DFT results

B2 PdCu by mTASK => mean density of states in a window of roughly ±0.2 eV centred on EF 0.821 states/eV per atom, mean Fermi speed 3.597 10⁵ m/s
hexagonal AuLaO₂ (P6₃/mmc) by HSE06 hybrid DFT => computed lowest direct bandgap 1.871 eV